## Ce2Fe3CoP4 (C222)
optB86b-vdW results
remark: doubtful: it includes the strain energy of another functional's geometry
energy of mixing from CeFe2P2 and CeCo2P2 in the I4/mmm structure: 4.155 meV/atom